Calculated properties

[DFT (r2SCAN)] amorphous Ga-Zn oxide (Ga:Zn = 1:5), Zn atom (neighbours O at 1.94, 1.95 and 1.96 Å; nearest metal Zn at 2.51 Å; 2.25 Å from the defect) with the most spin in its sphere at an O vacancy holding one H (charge 0; as H on metal; the missing O was bonded to 5 Zn; nearest metals Zn at 2.0 Å, Zn at 2.2 Å, Zn at 2.2 Å, Zn at 2.4 Å and Zn at 2.5 Å) (remark: a learned potential made the glass; it may ionize in a larger cell; this form is never the stable one in HSE06): net s spin on the atom (in its PAW sphere) = 0.066 electrons, net p spin on the atom (in its PAW sphere) = 0.053 electrons, net d spin on the atom (in its PAW sphere) = 0.008 electrons
[RPBE//r2SCAN+rVV10] hydroxylated monoclinic HfO2(-111), with 2.3 terminal OH, 2.3 bridging OH and 2.3 H2O per nm², reaction O-H* + AlMe3 → O-AlMe2* + CH4 (first ligand exchange), 1.31 nm² cell (remark: not checked against measurements): reaction energy (from the separated reactants to the separated products) = -2.31 eV, reaction energy (from the separated reactants to the separated products, at the best site found) = -2.36 eV, reaction energy (from the separated reactants to the adsorbed products, before desorption) = -2.16 eV, desorption energy of the gaseous product = -0.15 eV
[RPBE//r2SCAN+rVV10] clean ZnO(10-10) surface (wurtzite, B4), reaction AlMe2(OiPr) → AlMe(OiPr)* + Me* (dissociative adsorption), cell cross-section 1.34 nm² parallel to the surface (remark: not checked against measurements): adsorption energy before reaction (negative if bound) = -1.44 eV, reaction energy (from the separated reactants to the product) = -1.97 eV
[PBE0-D3(BJ) on r2SCAN+rVV10 geometries] organosilicate glass (SiCOH) with CH3/Si = 1/3 (Si30C10O55H30 model), reaction Si-O + CH3OH → Si-OCH3 + H-O of one molecule with one Si-O bond, mean value for 3 representative bonds (remark: barely checked against measurements; the glass is a bond-switching model; probably about 0.2 eV too low, to judge by coupled cluster on molecules): transition-state energy (relative to the free gas and the empty glass) = 1.57 eV, activation barrier (from the molecule's lowest state beside the bond) = 1.78 eV
[CCSD(T)//ωB97X-D3(BJ)] gas-phase electron-impact dissociative ionization GeF4(NH3) + e⁻ → NH3⁺ + GeF4 + 2e⁻ (remark: not checked against measurements): thermochemical threshold energy at 0 K = 10.81 eV
[HSE06-D3(BJ)//r2SCAN+rVV10] AlN(0001) surface with hydrogen adatoms, reaction H2O(g) + H* → OH* + H2(g) (exchange with a surface group; the molecule's H atom bonds to the surface group's H atom, and the rest of the molecule stays on the surface) at a surface Al atom, θ(H) = 3/4, in-plane cell area 1.00 nm² (remark: not checked against measurements): adsorption energy before reaction (negative if bound) = -2.13 eV, reaction energy (from the separated reactants to the separated products) = -1.60 eV, reaction energy (from the separated reactants to the adsorbed products, before desorption) = -1.68 eV, desorption energy of the gaseous product = 0.09 eV
[r2SCAN+rVV10] freestanding ZrO2 membrane with (111) faces and 5 cation layers, derived from the polar oIII polymorph (Pca2_1), polar along c, each face carrying 1 HCl per 46 Å² surface cell (remark: not checked against measurements; it may have no barrier to the lower form; only metastable): mean bond length of Cl bound to 1 cation (at the polarization's positive face) = 2.49 Å, mean Bader charge of Cl bound to 1 cation (at the polarization's positive face) = -0.69 e
[HSE06 on r2SCAN geometries] amorphous In-Zn oxide (In:Zn = 5:1), O atom (bonded to 4 In; 3.39 Å from the defect) at an O vacancy (charge +2; the missing O was bonded to 3 In and 1 Zn; nearest metals Zn at 2.1 Å, In at 2.4 Å, In at 2.5 Å, In at 2.6 Å and In at 3.1 Å) (remark: such values missed their lab check; a learned potential made the glass): quadrupole coupling C_Q of ¹⁷O = 3.27 MHz
[HISS] an As vacancy near the interface of HfO2 on In-terminated InAs(001), 5.0 Å into the InAs from interface 1, the upper cation-terminated (001) face of InAs against HfO2, at a site bonded to 4 In (remark: one site in one model; the same calculation in HSE06 missed its lab check): transition level above valence band of InAs (+3/+1) = 0.15 eV
[r2SCAN-D4//ωB97X-D3(BJ)] gas-phase ion-pair formation e⁻ + Pt(CO)2(NMe3) → Pt(CO)2⁻ + NMe3⁺ + e⁻ (remark: not checked against measurements): thermochemical threshold energy at 0 K = 7.05 eV
[ωB97M-V/C-PCM//B3LYP-D4] Ti-N bond-breaking reaction in wet etching of an oxidized titanium nitride surface (modeled as the cluster Ti(OH)3-NHTi(OH)3) by aqueous NH3, 3 additional explicit water molecules, 1 M etchant, pathway in which the metal first binds the incoming group (remark: this method missed its lab check; the metal has fewer neighbors than in many solids, so may react far more easily than its film; the metal may hold too few waters; ωB97M-V's barriers on metals are below measured ones; forms with a further bridge, which can be much lower, were left out): Gibbs energy barrier at 25 °C (largest rise from the reactants or any minimum reached first) = 21.2 kJ/mol, log10 of the Eyring rate per bond in s⁻¹ (25 °C, 1 mol/L of etchant) = 9.1
[rev-vdW-DF2] SiH2I2(a) → SiHI2(a) + H(a) on Si-terminated CoSi2(111) predosed to a coverage of 9.0 Cl atoms/nm², 1.12 nm² of surface per periodic cell (remark: the surface itself rearranges; the layer rearranges into a higher form than its reference, and a lower one may exist; may include a further rebuilding of the surface): Si-H distance in the transition state (breaking bond) = 2.11 Å, magnitude of the transition state's imaginary frequency (rigid slab) = 1005 cm-1, net Bader charge on the adsorbate in the transition state = -0.19 e, zero-point correction to the forward barrier = -0.11 eV
[DFT (r2SCAN)] rutile germanium oxide, point defect K_i: distance from the K atom to its nearest neighbour, O (charge +1) = 2.14 Å
[HSE06 on r2SCAN geometries] amorphous InZnO_x (In/Zn = 2/1), In atom (bonded to 5 O; 3.84 Å from the defect) at an O vacancy (charge +2; the missing O was bonded to 3 In; nearest metals In at 2.3 Å, In at 2.7 Å, In at 2.8 Å, Zn at 2.9 Å and Zn at 3.0 Å) (remark: such values missed their lab check, which had only other elements; a learned potential made the glass; includes a lasting rearrangement of the glass): quadrupole coupling C_Q of ¹¹⁵In = 358 MHz
[RPBE on r2SCAN geometries] iridium dioxide (P4_2/mnm), Si impurity, Δμi ≤ 0 and vacancy E_f ≥ 0 as the only bounds on the rich limits, no limits from other compounds (remark: not checked against measurements): equilibrium activation energy of diffusion as an interstitial, from its most stable site (Ir-rich) = 5.95 eV, equilibrium activation energy of diffusion as an interstitial, from its most stable site (O-rich) = 7.77 eV
[HSE06 (partly with r2SCAN force constants) + T-matrix and Boltzmann transport] zinc-blende GaAs (F-43m), interstitial Mn, charge +2, 5 unpaired electrons, no free-carrier scattering, 1e20 defects/cm³, 300 K, relaxation-time approximation (remark: the same calculation in r2SCAN missed its lab check on dopants that give free carriers; the defect's scattering is probably a little low; leaves out scattering by the defect's spin or reorientation): phonon frequency (below which 50% of the heat is carried) = 1.5 THz, phonon mean free path (below which 50% of the heat is carried) = 300 nm
[r2SCAN+rVV10] N2O adsorbed on Si(111), with one Cl on each top Si atom, coverage 0.87 per nm², intact: shortest nonbonded distance from adsorbate N to surface Cl = 3.37 Å, largest change in N-O bond length on adsorption = 0.001 Å, largest change in N-N bond length on adsorption = 0.000 Å
[DFT (r2SCAN)] 4H-carborundum, Ti_Si-Be_Si pair, on a hexagonal Si lattice site and a quasi-cubic Si lattice site, respectively, total spin moment 2 μB in the 0 charge state and 1 μB in the -1 charge state (remark: the spin is unsure; from an extrapolated curve; such values missed their lab check): relaxation energy (charge 0, from the geometry of charge -1) = 0.22 eV, Huang Rhys factor (charge 0, from the geometry of charge -1) = 4.1
[RPBE//rev-vdW-DF2] the reaction Al(CH3)2Cl* → Al(CH3)2* + Cl* on Al-terminated Al3Ta(110) precovered with 8.6 CH3O per nm², 1.4 nm² cell (remark: an adsorbed state may be short-lived; the layer has a lower arrangement that the search missed; the saddle has no imaginary mode on a rigid slab; the surface itself rearranges; the layer rearranges into a higher form than its reference, and a lower one may exist; the reactant is unbound in this method, so this means little): activation barrier from the adsorbed reactant = 3.81 eV
[PBEsol on HSE06 geometries] HfO2/SiO2 on Si0.75Ge0.25(001) pseudomorphically strained to Si, Si vacancy with added 3 H (charge -1; 3.2 Å into the Si0.75Ge0.25 from the Si0.75Ge0.25/SiO2 interface at the channel's upper face; nearest its centre are H at 1.0 Å, H at 1.1 Å and H at 1.2 Å) in a stack (remark: atoms' shifts narrowly missed their lab check; one small model of the interface; the alloy is an ordered stand-in): initial-state Si 2p binding-energy shift caused by the defect (one atom 2.4 Å from the defect's centre) = -1.12 eV, initial-state Si 2p binding-energy shift caused by the defect (mean over 3 atoms 2.5 Å from the defect's centre) = -0.60 eV, initial-state Ge 2p binding-energy shift caused by the defect (one atom 3.7 Å from the defect's centre) = -0.22 eV, initial-state Ge 2p binding-energy shift caused by the defect (one atom 3.8 Å from the defect's centre, the lower in value of 2 sorts there) = -0.41 eV, initial-state Ge 2p binding-energy shift caused by the defect (one atom 3.8 Å from the defect's centre, the higher in value of 2 sorts there) = -0.23 eV, initial-state Si 2p binding-energy shift caused by the defect (one atom 3.8 Å from the defect's centre) = -0.26 eV
[hybrid DFT (HSE06)] beta-Ga2O3 (C2/m), Be on Ga's site next to a vacancy of O, charge 0, spin 1/2, on the Ga site with 4 O at a mean 1.84 Å and the O site with 3 Ga at a mean 1.91 Å, about Cs symmetry, nucleus: Ga with 4 O at 1.83 to 1.86 Å, 3.31 Å from the atom with the most spin, mean of 2 alike (remark: this charge is never the stable one): quadrupole coupling eQVzz/h of ⁶⁹Ga = 16.1 MHz, field-gradient asymmetry η = 0.87, net spin on the atom (in its Voronoi cell) = 0.006 electrons, net s spin on the atom (in its PAW sphere) = 0.004 electrons, net p spin on the atom (in its PAW sphere) = 0.002 electrons, net d spin on the atom (in its PAW sphere) = 0.001 electrons
[HSE06-D3(BJ)//r2SCAN+rVV10] fluorinated m-ZrO2(-111) with 18.0 F/nm², reaction Zr* + 4 F* + 2 PMe3(g) → Zr vacancy + ZrF4(PMe3)2(g) at a top Zr atom (originally bonded to 6 F; already out on the surface, 6.4 Å from its lattice site), on a reconstructed surface, cell area 1.33 nm² (remark: not checked against measurements; the surface has many rebuilt forms, and lower ones may exist; the surface is metastable, as it has a lower form): overall reaction energy per atom removed = 0.83 eV
[optB88-vdW//rev-vdW-DF2] step in which adsorbed CH2CHCH2 and adsorbed O react to give adsorbed CH2CHCH and adsorbed OH on Rh(100) (remark: the same calculation in rev-vdW-DF2 missed its lab check): activation barrier from the separately adsorbed reactants = 1.13 eV
[HSE06 + one-dimensional multiphonon theory] tetragonal strontium titanium oxide (I4/mcm), point defect Os_Ti, M_tot = 0 μ_B at q = +4, M_tot = 1 μ_B at q = +3 (remark: depends on the cell's size; may include a distortion of the host itself; from an extrapolated curve; other routes probably dominate; such values missed their lab check badly, and real capture can be far faster): direct multiphonon capture cross-section at 300 K (electron capture at charge +4) = 3.5e-24 cm², direct multiphonon capture cross-section at 150 K (electron capture at charge +4) = 1e-24 cm², direct multiphonon capture cross-section at 450 K (electron capture at charge +4) = 2.3e-23 cm², direct multiphonon capture coefficient at 300 K (electron capture at charge +4) = 4.1e-17 cm³/s, activation energy of the capture cross-section near 300 K (electron capture at charge +4) = 0.09 eV